DFT (PBEsol) predicts that PdIn (P6/mmm) (remark: without LO-TO splitting) has a maximum zone-center phonon frequency (no LO-TO splitting) of 232 cm-1.

DFT (PBEsol) predicts that Ca2CdAl7 (P4mm) (remark: without LO-TO splitting) has a maximum zone-center phonon frequency (no LO-TO splitting) of 405 cm-1.

optB88-vdW predicts that TiRuNiAl (F-43m) (remark: without LO-TO splitting) has a maximum zone-center phonon frequency (no LO-TO splitting) of 310 cm-1.

r2SCAN meta-GGA predicts that BaNiRhP2 (I-4m2) (remark: without LO-TO splitting) has a maximum zone-center phonon frequency (no LO-TO splitting) of 363 cm-1.

DFT (PBEsol) gives Ti4ZrN4 (I4/m) (biaxially strained by -1.5% in the (001) plane) (remark: without LO-TO splitting) a maximum zone-center phonon frequency (no LO-TO splitting) of 622 cm-1.

PET-OMAD-S (machine-learned potential) gives LaTaSi (P4/nmm) (remark: without LO-TO splitting) a maximum zone-center phonon frequency (no LO-TO splitting) of 317 cm-1.

GAM gives Mo3Al5 (Cmmm) (remark: without LO-TO splitting) a maximum zone-center phonon frequency (no LO-TO splitting) of 417 cm-1.

r2SCAN+rVV10 predicts that InGeS (R-3m) (remark: without LO-TO splitting) has a maximum zone-center phonon frequency (no LO-TO splitting) of 293 cm-1.

HSE06 hybrid DFT predicts that Mg2TaPt3 (P4/mmm) (remark: without LO-TO splitting) has a maximum zone-center phonon frequency (no LO-TO splitting) of 295 cm-1.

Hartree-Fock predicts that CsCd2BO3BrCl (R3) (remark: without LO-TO splitting) has a maximum zone-center phonon frequency (no LO-TO splitting) of 1310 cm-1.

DFT (PBEsol) gives MoNiAs (P-62m) (remark: without LO-TO splitting) a maximum zone-center phonon frequency (no LO-TO splitting) of 303 cm-1.

DFT (PBEsol) gives BeZn3Te4 (P-4m2) (+2.4% biaxial strain in the (100) plane, other dimensions held) (remark: without LO-TO splitting) a maximum zone-center phonon frequency (no LO-TO splitting) of 439 cm-1.

r2SCAN meta-GGA gives ScInW2O8 (P-3m1) (at 8 GPa) (remark: without LO-TO splitting) a maximum zone-center phonon frequency (no LO-TO splitting) of 1063 cm-1.

r2SCAN meta-GGA predicts that ScSi2TaO8 (I-4m2) (remark: without LO-TO splitting) has a maximum zone-center phonon frequency (no LO-TO splitting) of 1049 cm-1.

r2SCAN meta-GGA predicts that InAl6P6As (R3m) (on the lattice of GaAl6P6As) (remark: without LO-TO splitting) has a maximum zone-center phonon frequency (no LO-TO splitting) of 500 cm-1.

DFT (PBEsol) gives MgNi2Al (P4/mmm) (under uniaxial strain of +2.25% in the [110] direction) (remark: without LO-TO splitting) a maximum zone-center phonon frequency (no LO-TO splitting) of 331 cm-1.

PET-MAD-S 1.6 (machine-learned potential) predicts that ordered In0.4Ga0.2Al0.4As (R3m) (remark: without LO-TO splitting) has a maximum zone-center phonon frequency (no LO-TO splitting) of 374 cm-1.

PET-OMat-S (machine-learned potential) gives NbRhCo4 (F-43m) (remark: without LO-TO splitting) a maximum zone-center phonon frequency (no LO-TO splitting) of 357 cm-1.

r2SCAN meta-GGA predicts that ZrNi6Al (P4/mmm) (remark: without LO-TO splitting) has a maximum zone-center phonon frequency (no LO-TO splitting) of 340 cm-1.

PET-MAD-S 1.6 (machine-learned potential) predicts that LiCuP2 (C2/m) (remark: without LO-TO splitting) has a maximum zone-center phonon frequency (no LO-TO splitting) of 482 cm-1.

PET-MAD-S 1.6 (machine-learned potential) gives NbTa2MoB4 (Amm2) (remark: without LO-TO splitting) a maximum zone-center phonon frequency (no LO-TO splitting) of 639 cm-1.

r2SCAN meta-GGA gives ordered BeS0.5Se0.5 (P-4m2) (pressure: 4.5 GPa) (remark: without LO-TO splitting) a maximum zone-center phonon frequency (no LO-TO splitting) of 660 cm-1.

DFT (PBEsol) predicts that Cd3BAsO3 (P63/mmc) (remark: without LO-TO splitting) has a maximum zone-center phonon frequency (no LO-TO splitting) of 1266 cm-1.

MACE-MPA-0 (machine-learned potential) predicts that ordered ZnS0.4Se0.4Te0.2 (R3m) (remark: without LO-TO splitting) has a maximum zone-center phonon frequency (no LO-TO splitting) of 306 cm-1.